Simulation summary

BaYPt$_2$P$_2$ in P$\bar{3}$m1, (11$\bar{2}$0)-oriented surface, 6.2 Å film / WC / density of states within about 0.2 eV of the Fermi level 0.778 states/eV per atom
AuAg$_2$ in Immm / MS0 / density of states within about 0.2 eV of the Fermi level 0.258 states/eV per atom / mean Fermi velocity 11.90 10⁵ m/s
La6P5S in C2/m, (010) surface, 12.6 Å film / optB88-vdW / density of states within about 0.2 eV of the Fermi level 0.309 states/eV per atom
Zr$_2$VN$_2$ in C2/m / r2SCAN+rVV10 / density of states within about 0.2 eV of the Fermi level 0.390 states/eV per atom